Simulation summary

With HSE06-D3(BJ)//r²SCAN+rVV10, we obtain for the reaction O-H* + O-SiH2Me* → (O)2SiHMe* + H2 (later ligand exchange; following O-H* + SiH3Me → O-SiH2Me* + H2; the grafted Si is bonded to one O of the surface) on amorphous SiO2 with an areal OH density of 4.1 groups/nm² (1.45 nm² surface cell) (remark: r2SCAN+rVV10 missed its lab check on barriers; one patch of a glass that a learned potential made) an activation energy E_a of 1.43 eV and a reverse barrier from the adsorbed products of 2.08 eV.